DFT results

DFT-PBEsol run on tetragonal ZrO2, Mn_Zr, 1-in-8 replacement finished: substitution energy = 6.42 eV
DFT-HSE06 run on titanium platinum germanide Ti6PtGe2 in P-62m, No. 189 (remark: doubtful: it includes the strain energy of another functional's geometry) finished: formation energy = -0.67 eV per atom
DFT-PBEsol run on Nb5B2P in I4/mcm, No. 140 finished: elastic constant C33 = 431.6 GPa, elastic constant C44 = 180.8 GPa, Poisson's ratio (Hill average) = 0.221
vdW-DF3-opt2 run on Ba-Sr-Ca compound BaSr2Ca4 in P3m1, No. 156 finished: density of states within about 0.4 eV of the Fermi level = 1.462 states/eV per atom
SevenNet-0 (machine-learned potential) run on Cs2AgPbBr6 in I4/m finished: formation energy = -1.25 eV per atom
DFT-HSE06 run on Sc3Cu2Al in P4/mmm (remark: doubtful: it includes the strain energy of another functional's geometry) finished: formation energy = -0.37 eV per atom
BEEF-vdW run on ruthenium germanide Ru3Ge7 in Im-3m, No. 229, Vac_Ge× (7-fold site), supercell size: 40 atoms finished: density of states within about 0.4 eV of the Fermi level = 0.402 states/eV per atom
vdW-DF2 run on barium strontium calcium telluride Ba2SrCaTe4 in P2/m, No. 10, As_Te (next to 3 Ba, 2 Ca and 1 Sr), As doping level: 4.17% finished: net spin moment of the cell = 0.997 μB, largest spin moment on one atom = 0.587 μB
optB86b-vdW run on Ru2GeSi in Fm-3m, No. 225 finished: density of states within about 0.4 eV of the Fermi level = 0.203 states/eV per atom
MACE-MPA-0 (machine-learned potential) run on Rh-Pt-Cu-Ni compound RhPt2Cu2Ni3 in C2/m, No. 12 finished: bulk modulus = 200 GPa
WC run on Cu-Sn compound Cu8Sn in I4/mmm, No. 139, (001) surface plane, 5.6 Å thick film finished: work function = 4.29 eV
DFT-r2SCAN run on Fe-Co-Ni compound Fe2CoNi3 in Cmmm, No. 65, (100) surface plane, 3.5 Å thick film finished: surface energy = 2.54 J/m²
SevenNet-l3i5 (machine-learned potential) run on sodium titanium fluoride Na2TiF6 in P-31m, No. 162, Ti_Na×, vs. pure elements, 27 atoms/cell finished: formation energy = 1.37 eV
DFT-HSE06 run on Rb2PdCl3I in Amm2, (110) surface, 8.2 Å film finished: computed band gap = 2.69 eV
DFT-HSE06 run on rubidium actinium indium bromide RbAcIn2Br6 in R3, No. 146, Tl_In (site 1 of 2), 1-in-6 replacement finished: computed widest gap near the Fermi level = 4.022 eV, computed gap between filled and empty levels = 4.022 eV
DFT-PBEsol run on RhPd4 in R-3m, (10-11) surface, 9.4 Å film finished: surface energy = 2.07 J/m²
PBEsol+DMFT run on Co-Ni-Al compound Co2NiAl in I-4m2, No. 119 finished: computed band gap = 0.00 eV
DFT-r2SCAN run on Ag-Cu compound Ag8Cu in R-3, No. 148, (0001) surface plane, 20.8 Å thick film finished: work function = 4.34 eV
DFT (LDA) run on Sn2Ge2SeTe3 in Cm finished: volume = 26.9 Å³ per atom
DFT-r2SCAN run on strontium iron cobalt silicide SrFeCoSi2 in I-4m2, No. 119, (100) surface plane, 7.9 Å thick film finished: computed band gap = 0.00 eV
DFT-HSE06 run on orthorhombic ZnGeN2, Be_Zn, 1-in-8 replacement (remark: doubtful: it includes the strain energy of another functional's geometry) finished: substitution energy = -1.18 eV
r2SCAN+rVV10 run on CaZnIn in P-62m, (10-10) surface, 12.6 Å film finished: computed band gap = 0.00 eV
DFT-PBEsol run on tungsten thallium oxide WTlO4 in Cmmm, No. 65 finished: volume = 13.7 Å³ per atom
PET-OMat-S (machine-learned potential) run on rubidium scandium sulfide RbScS2 in R-3m, No. 166 finished: formation energy = -1.72 eV per atom
DFT-PBEsol run on Mg-Co compound Mg4Co in C2/c, No. 15 finished: volume = 19.3 Å³ per atom
DFT-r2SCAN run on Sc-Ag-Ga compound Sc8AgGa2 in C2/m, No. 12 finished: elastic Debye temperature = 295.1 K
DFT-HSE06 run on Al2Ga2As3Sb in Cmm2, No. 35, Vac_As× (site 1 of 2), vs. pure elements, 32 atoms/cell (remark: doubtful: it includes the strain energy of another functional's geometry) finished: formation energy = 3.73 eV
PBEsol+DMFT run on Fe-Rh-Pt compound Fe4RhPt in P2/m, No. 10 finished: computed band gap = 0.00 eV
GFN1-xTB (tight binding) run on Mo3TiS6Se2 in Pm, No. 6, Ti_Mo× (site 3 of 3), supercell size: 24 atoms (remark: doubtful: it relaxed to a cell whose proportions differ from the given one's by over 8%) finished: density of states within about 0.4 eV of the Fermi level = 0.686 states/eV per atom
LC-ωPBE run on Fr2MgS2 in Ibam finished: computed band gap = 7.99 eV
DFT-PBEsol run on Cr-Ir compound CrIr3 in Pm-3m, No. 221, (311) surface plane, 4.6 Å thick film finished: density of states within about 0.2 eV of the Fermi level = 1.143 states/eV per atom, spin polarisation near the Fermi level = 11.12 %, largest spin moment on one atom = 1.438 μB
DFT-HSE06 run on In-Bi compound InBi in P4/nmm, No. 129, P_Bi, 1-in-16 replacement finished: substitution energy = 0.48 eV